{"formula": "In_3/C54-TiSi2(001) (bare)", "case": "lowest form found, unreacted with the surface", "xc": "RPBE", "remark": "the same calculation in r2SCAN+rVV10 missed its lab check; rests on an intact structure that is metastable against reacting with the surface; the thin slab distorts; the surface is metastable, as it has a lower form", "energy per atom to break the cluster up completely into isolated adatoms on the surface [eV]": 0.12, "adatom detachment energy (one atom, final state an isolated adatom) [eV]": -0.02, "cluster binding energy per atom with respect to atoms in vacuum (> 0 if bound) [eV]": 2.03}
{"formula": "Zn 4-atom cluster supported on TiN(111) with a complete NH layer occupying the next layer of N sites", "case": "lowest form found, unreacted with the surface", "xc": "RPBE", "remark": "the same calculation in r2SCAN+rVV10 missed its lab check; a cluster changed between flat and heaped in this method; an idealized termination", "energy per atom to break the cluster up completely into isolated adatoms on the surface [eV]": 0.12, "per-atom energy with the bulk metal as zero [eV]": 0.62, "cluster binding energy per atom with respect to atoms in vacuum (> 0 if bound) [eV]": 0.12}
{"formula": "Au3 cluster adsorbed on clean NiAl(110)", "case": "lowest form found, unreacted with the surface", "xc": "r²SCAN+rVV10", "remark": "this method missed its lab check", "energy per atom to break the cluster up completely into isolated adatoms on the surface [eV]": 0.08, "adatom detachment energy (one atom, final state an isolated adatom) [eV]": 0.17, "per-atom energy with the bulk metal as zero [eV]": 0.08, "cluster binding energy per atom with respect to atoms in vacuum (> 0 if bound) [eV]": 3.74}
{"formula": "Nb2 cluster adsorbed on clean GaN(10-10)", "case": "lowest form found, unreacted with the surface", "xc": "HSE06+D3(BJ)//r²SCAN+rVV10", "remark": "the same calculation in r2SCAN+rVV10 missed its lab check; the intact adatom is only metastable; rests on an intact structure that is metastable against reacting with the surface", "energy per atom to break the cluster up completely into isolated adatoms on the surface [eV]": 0.09, "adatom detachment energy (one atom, final state an isolated adatom) [eV]": 0.18}
{"formula": "a 6-atom Mn cluster on Ir(111)", "case": "lowest form found, unreacted with the surface", "xc": "RPBE", "remark": "the same calculation in r2SCAN+rVV10 missed its lab check", "energy per atom to break the cluster up completely into isolated adatoms on the surface [eV]": 0.09, "adatom detachment energy (one atom, final state an isolated adatom) [eV]": 0.17, "cluster binding energy per atom with respect to atoms in vacuum (> 0 if bound) [eV]": 3.37, "dissociation energy into adsorbed 4-atom and 2-atom clusters [eV]": 0.36, "dissociation energy into adsorbed 3-atom and 3-atom clusters [eV]": 0.21}
{"formula": "cluster of 2 Ir atoms on the 2×1-reconstructed Ge(100) surface with one H adsorbed on each dimer atom", "case": "lowest form found, including any reaction with the surface", "xc": "rev-vdW-DF2", "remark": "the same calculation in r2SCAN+rVV10 missed its lab check; it reacts with the surface, and a lower structure may well be missing", "energy per atom to break the cluster up completely into isolated adatoms on the surface [eV]": 0.37, "per-atom energy with the bulk metal as zero [eV]": 1.10}
{"formula": "Sb4 cluster on Al(111)", "case": "lowest form found, unreacted with the surface", "xc": "RPBE", "remark": "the same calculation in r2SCAN+rVV10 missed its lab check", "energy per atom to break the cluster up completely into isolated adatoms on the surface [eV]": -0.23, "adatom detachment energy (one atom, final state an isolated adatom) [eV]": -0.36, "cluster binding energy per atom with respect to atoms in vacuum (> 0 if bound) [eV]": 2.62, "dissociation energy into adsorbed 2-atom and 2-atom clusters [eV]": -0.20}
{"formula": "2-atom Re cluster on bare NiSi(010), in the setting Pnma, whose b is the shortest axis", "case": "lowest form found, including any reaction with the surface", "xc": "r²SCAN+rVV10", "remark": "this method missed its lab check; may include a change of the surface itself; it reacts with the surface, and a lower structure may well be missing; the thin slab distorts; the surface is metastable, as it has a lower form", "energy per atom to break the cluster up completely into isolated adatoms on the surface [eV]": 0.19, "per-atom energy with the bulk metal as zero [eV]": 0.76, "cluster binding energy per atom with respect to atoms in vacuum (> 0 if bound) [eV]": 7.20}
{"formula": "3-atom Ti cluster on clean W2N(001) in the tetragonal β-Mo2N structure type", "case": "lowest form found, unreacted with the surface", "xc": "GGA-PBEsol", "remark": "the same calculation in r2SCAN+rVV10 missed its lab check; the intact adatom is only metastable; rests on an intact structure that is metastable against reacting with the surface; the surface is metastable, as it has a lower form", "energy per atom to break the cluster up completely into isolated adatoms on the surface [eV]": 0.28, "adatom detachment energy (one atom, final state an isolated adatom) [eV]": 0.50}
{"formula": "4-atom Pd cluster on β-Si3N4(10-10) with 4.5 NH2 and 4.5 NH per nm²", "case": "lowest form found, unreacted with the surface", "xc": "r²SCAN+rVV10", "remark": "this method missed its lab check; may include a change of the surface itself", "energy per atom to break the cluster up completely into isolated adatoms on the surface [eV]": 0.81, "adatom detachment energy (one atom, final state an isolated adatom) [eV]": 1.67}
{"formula": "6-atom cobalt nucleus on the clean α-MoO3(010) surface", "case": "lowest form found, unreacted with the surface", "xc": "rev-vdW-DF2", "remark": "the same calculation in r2SCAN+rVV10 missed its lab check; an atom lies within the surface; may include a change of the surface itself; includes the cost of raising sunken adatoms to the surface", "energy per atom to break the cluster up completely into isolated adatoms on the surface [eV]": -0.56, "adatom detachment energy (one atom, final state an isolated adatom) [eV]": -1.16}
{"formula": "Zn_2 on monolayer h-BN", "case": "lowest form found, unreacted with the surface", "xc": "rev-vdW-DF2", "remark": "the same calculation in r2SCAN+rVV10 missed its lab check", "energy per atom to break the cluster up completely into isolated adatoms on the surface [eV]": 0.01, "adatom detachment energy (one atom, final state an isolated adatom) [eV]": 0.03, "per-atom energy with the bulk metal as zero [eV]": 0.97, "cluster binding energy per atom with respect to atoms in vacuum (> 0 if bound) [eV]": 0.14}